First-principles data

| Crystal | System | Method | Remark | Segregation energy from a substitutional site in bulk Ru (negative if bound) (most stable site) [eV] |
|---|---|---|---|---|
| zinc at the Σ7 (21-30)[0001] symmetric tilt grain boundary in hcp ruthenium | solute concentration at the boundary of 1 atom/0.61 nm² | RPBE | the same calculation in r2SCAN missed its lab check | -0.92 |